| Formula | Case | Method | Remark | Transition-state C–H bond length for the bond being broken [Å] | Absolute value of the transition-state imaginary frequency, frozen slab [cm^-1] | net adsorbate charge at the transition state from Bader analysis [e] | ZPE difference between transition state and initial state [eV] |
|---|---|---|---|---|---|---|---|
| reaction Rh(cod)(Cp)* → Rh(cyclo[CH2CH2CHCHCH2CHCHCH])(Cp)* + H* on Rh(111) precovered with 7.6 CO per nm² | 1.57 nm² cell, cod: 1,5-cyclooctadiene | rev-vdW-DF2 | the barrier may be too high, as the path starts above the reactants' lowest state | 1.60 | 381 | 0.85 | -0.10 |
| CH3CH2OH* → CH3CHOH* + H* step on the (0001) facet of Ru precovered with 2.9 TMM per nm² | 1.02 nm² cell, tmm: trimethylenemethane | rev-vdW-DF2 | - | 1.54 | 885 | -0.20 | -0.16 |